the reaction Si3H8* → SiH3SiHSiH3* + H* on Ni/Si-terminated NiSi(111) precovered with 1.9 (EtCp) per nm² (surface cell area 1.54 nm²) was studied in RPBE//rev-vdW-DF2, where its reverse activation barrier from the separately adsorbed products equals 1.78 eV and its ETS − E(gas-phase reactant) equals 0.88 eV.
SiH4* + Cl* → SiH3* + HCl* on Ru(0001) (5.9 Cl/nm² precoverage) (surface cell area 1.02 nm²) was studied in r2SCAN+rVV10//rev-vdW-DF2 (remark: the same calculation in rev-vdW-DF2 missed its lab check on clean surfaces' barriers), where its reverse activation barrier from the separately adsorbed products equals 1.07 eV.